Computed values

Crystal  Symmetry  Case  Theory  Remark  Result
tetragonal LiAlGe$_{2}$N$_{4}$  I$\bar{4}$2m  nitrogen monovacancy (VN)  the study of a defect in HSE06 (with r²SCAN's lattice and size correction)  -  donor ionisation energy E$_{C}$ − E$_{D}$ calculated with HSE06 1.65 eV; defect acceptor ionization energy E$_{A}$ − E$_{V}$ calculated with HSE06 2.82 eV; energy distance from the anion vacancy's deepest charge transition level to the closer band edge with the HSE06 hybrid functional 1.65 eV
monoclinic Cs$_{3}$K$_{2}$Sr$_{2}$Ta$_{2}$O$_{8}$F$_{3}$  C2/m  substitutional barium on the cesium site (BaCs)  the study of a defect in HSE06 (with r²SCAN's lattice and size correction)  -  donor ionisation energy E$_{C}$ − E$_{D}$ calculated with HSE06 0.23 eV; HSE06 trap depth of the deepest defect level, relative to the nearest band edge 0.23 eV
brookite TiO2  Pbca  interstitial H  the study of a defect in HSE06 (with r²SCAN's lattice and size correction)  -  donor ionisation energy E$_{C}$ − E$_{D}$ calculated with HSE06 0.23 eV; HSE06 trap depth of the deepest defect level, relative to the nearest band edge 0.23 eV; HSE06 formation energy of H_i⁺ at the VBM (H$_{2}$ gas reference) -2.48 eV
BaSr7Zn8O16  Pm  interstitial H  the study of a defect in HSE06 (with r²SCAN's lattice and size correction)  -  donor ionisation energy E$_{C}$ − E$_{D}$ calculated with HSE06 0.53 eV; defect acceptor ionization energy E$_{A}$ − E$_{V}$ calculated with HSE06 3.29 eV; HSE06 trap depth of the deepest defect level, relative to the nearest band edge 0.53 eV; HSE06 formation energy of H_i⁺ at the VBM (H$_{2}$ gas reference) -1.48 eV
BeSiAs2  Pna21  interstitial H  the study of a defect in HSE06 (with r²SCAN's lattice and size correction)  -  donor ionisation energy E$_{C}$ − E$_{D}$ calculated with HSE06 0.92 eV; defect acceptor ionization energy E$_{A}$ − E$_{V}$ calculated with HSE06 0.62 eV; HSE06 trap depth of the deepest defect level, relative to the nearest band edge 0.62 eV; HSE06 formation energy of H_i⁺ at the VBM (H$_{2}$ gas reference) 1.46 eV
monoclinic Hf$_{7}$SnO$_{16}$  P2  oxygen monovacancy (VO)  the study of a defect in HSE06 (with r²SCAN's lattice and size correction)  -  donor ionisation energy E$_{C}$ − E$_{D}$ calculated with HSE06 1.44 eV; energy distance from the anion vacancy's deepest charge transition level to the closer band edge with the HSE06 hybrid functional 2.05 eV
chalcopyrite LiInS$_{2}$  I$\bar{4}$2d  substitutional cadmium on the indium site (CdIn)  the study of a defect in HSE06 (with r²SCAN+rVV10's lattice and size correction)  -  donor ionisation energy E$_{C}$ − E$_{D}$ calculated with HSE06 2.43 eV; defect acceptor ionization energy E$_{A}$ − E$_{V}$ calculated with HSE06 0.91 eV; HSE06 trap depth of the deepest defect level, relative to the nearest band edge 0.91 eV
monoclinic HfSi$_{5}$N$_{8}$  C2/m  substitutional tantalum on the hafnium site (TaHf)  the study of a defect in HSE06 (with r²SCAN's lattice and size correction)  -  donor ionisation energy E$_{C}$ − E$_{D}$ calculated with HSE06 1.15 eV; defect acceptor ionization energy E$_{A}$ − E$_{V}$ calculated with HSE06 3.04 eV; HSE06 trap depth of the deepest defect level, relative to the nearest band edge 1.15 eV
rhombohedral CuTaO$_{3}$  R$\bar{3}$c  hydrogen interstitial defect ($\mathrm{H_{i}}$)  a hydrogen-like model (on r²SCAN's band mass)  a hydrogen-like estimate  donor ionisation energy E$_{C}$ − E$_{D}$ calculated with HSE06 0.00 eV; HSE06 trap depth of the deepest defect level, relative to the nearest band edge 0.00 eV
orthorhombic La$_{2}$S$_{3}$  Pnma  sulfur monovacancy (VS)  a hydrogen-like model (on r²SCAN's band mass)  a hydrogen-like estimate  donor ionisation energy E$_{C}$ − E$_{D}$ calculated with HSE06 0.02 eV; energy distance from the anion vacancy's deepest charge transition level to the closer band edge with the HSE06 hybrid functional 0.07 eV
Al5As3S3  Pmc21  Ge on As's site  the study of a defect in HSE06 (with r²SCAN+rVV10's lattice and size correction)  -  donor ionisation energy E$_{C}$ − E$_{D}$ calculated with HSE06 2.96 eV; defect acceptor ionization energy E$_{A}$ − E$_{V}$ calculated with HSE06 0.80 eV; HSE06 trap depth of the deepest defect level, relative to the nearest band edge 0.80 eV
chalcopyrite CuGaTe$_{2}$  I$\bar{4}$2d  hydrogen interstitial defect ($\mathrm{H_{i}}$)  the study of a defect in HSE06 (with r²SCAN's lattice and size correction)  -  donor ionisation energy E$_{C}$ − E$_{D}$ calculated with HSE06 0.77 eV; defect acceptor ionization energy E$_{A}$ − E$_{V}$ calculated with HSE06 0.65 eV; HSE06 trap depth of the deepest defect level, relative to the nearest band edge 0.65 eV; HSE06 formation energy of H_i⁺ at the VBM (H$_{2}$ gas reference) 1.47 eV
trigonal Ti$_{3}$Te$_{2}$O$_{12}$  P321  oxygen monovacancy (VO)  the study of a defect in HSE06 (with r²SCAN's lattice and size correction)  -  donor ionisation energy E$_{C}$ − E$_{D}$ calculated with HSE06 2.03 eV; energy distance from the anion vacancy's deepest charge transition level to the closer band edge with the HSE06 hybrid functional 1.81 eV
orthorhombic CuBe$_{2}$GaTe$_{4}$  Pmn2$_{1}$  hydrogen interstitial defect ($\mathrm{H_{i}}$)  the study of a defect in HSE06 (with r²SCAN+rVV10's lattice and size correction)  -  donor ionisation energy E$_{C}$ − E$_{D}$ calculated with HSE06 1.02 eV; defect acceptor ionization energy E$_{A}$ − E$_{V}$ calculated with HSE06 0.59 eV; HSE06 trap depth of the deepest defect level, relative to the nearest band edge 0.59 eV; HSE06 formation energy of H_i⁺ at the VBM (H$_{2}$ gas reference) 1.54 eV
HgTiO3  P-1  O vacancy  the study of a defect in HSE06 (on r²SCAN's structures)  -  donor ionisation energy E$_{C}$ − E$_{D}$ calculated with HSE06 1.15 eV; energy distance from the anion vacancy's deepest charge transition level to the closer band edge with the HSE06 hybrid functional 1.15 eV
tetragonal ordered Cd$_{0.75}$Zn$_{0.25}$Te  I$\bar{4}$2m  hydrogen interstitial defect ($\mathrm{H_{i}}$)  the study of a defect in HSE06 (with r²SCAN+rVV10's lattice and size correction)  -  donor ionisation energy E$_{C}$ − E$_{D}$ calculated with HSE06 0.50 eV; defect acceptor ionization energy E$_{A}$ − E$_{V}$ calculated with HSE06 1.21 eV; HSE06 trap depth of the deepest defect level, relative to the nearest band edge 0.50 eV; HSE06 formation energy of H_i⁺ at the VBM (H$_{2}$ gas reference) 1.05 eV
Ca3CdO4  P-3m1  O vacancy  the study of a defect in HSE06 (with r²SCAN+rVV10's lattice and size correction)  -  donor ionisation energy E$_{C}$ − E$_{D}$ calculated with HSE06 0.37 eV; energy distance from the anion vacancy's deepest charge transition level to the closer band edge with the HSE06 hybrid functional 0.58 eV
monoclinic MgCdBe$_{2}$S$_{4}$  P2$_{1}$  substitutional phosphorus on the sulfur site (PS)  the study of a defect in HSE06 (with r²SCAN's lattice and size correction)  -  donor ionisation energy E$_{C}$ − E$_{D}$ calculated with HSE06 2.84 eV; defect acceptor ionization energy E$_{A}$ − E$_{V}$ calculated with HSE06 1.35 eV; HSE06 trap depth of the deepest defect level, relative to the nearest band edge 1.35 eV
monoclinic Al$_{2}$Te$_{3}$  Cc  substitutional antimony on the tellurium site (SbTe)  the study of a defect in HSE06 (with r²SCAN+rVV10's lattice and size correction)  -  donor ionisation energy E$_{C}$ − E$_{D}$ calculated with HSE06 1.53 eV; defect acceptor ionization energy E$_{A}$ − E$_{V}$ calculated with HSE06 1.21 eV; HSE06 trap depth of the deepest defect level, relative to the nearest band edge 0.90 eV
monoclinic Mg$_{2}$Cd$_{3}$ZnO$_{6}$  C2/m  oxygen monovacancy (VO)  the study of a defect in HSE06 (with r²SCAN's lattice and size correction)  -  donor ionisation energy E$_{C}$ − E$_{D}$ calculated with HSE06 0.38 eV; energy distance from the anion vacancy's deepest charge transition level to the closer band edge with the HSE06 hybrid functional 0.50 eV
Al35O3N33  P3m1  N vacancy  the study of a defect in HSE06 (on r²SCAN's structures)  -  donor ionisation energy E$_{C}$ − E$_{D}$ calculated with HSE06 0.87 eV; defect acceptor ionization energy E$_{A}$ − E$_{V}$ calculated with HSE06 4.52 eV; energy distance from the anion vacancy's deepest charge transition level to the closer band edge with the HSE06 hybrid functional 0.87 eV
orthorhombic ordered Ge$_{0.875}$Si$_{0.125}$O$_{2}$  Pmmm  oxygen monovacancy (VO)  the study of a defect in HSE06 (with r²SCAN's lattice and size correction)  -  donor ionisation energy E$_{C}$ − E$_{D}$ calculated with HSE06 1.61 eV; energy distance from the anion vacancy's deepest charge transition level to the closer band edge with the HSE06 hybrid functional 1.61 eV
tetragonal Sr$_{2}$Ag$_{2}$SeSF$_{2}$  P4mm  substitutional oxygen on the fluorine site (OF)  the study of a defect in HSE06 (with r²SCAN's lattice and size correction)  -  donor ionisation energy E$_{C}$ − E$_{D}$ calculated with HSE06 1.86 eV; defect acceptor ionization energy E$_{A}$ − E$_{V}$ calculated with HSE06 0.29 eV; HSE06 trap depth of the deepest defect level, relative to the nearest band edge 0.29 eV
orthorhombic Zn$_{2}$SiS$_{4}$  Pnma  substitutional phosphorus on the sulfur site (PS)  the study of a defect in HSE06 (with r²SCAN's lattice and size correction)  -  donor ionisation energy E$_{C}$ − E$_{D}$ calculated with HSE06 2.68 eV; defect acceptor ionization energy E$_{A}$ − E$_{V}$ calculated with HSE06 1.51 eV; HSE06 trap depth of the deepest defect level, relative to the nearest band edge 1.51 eV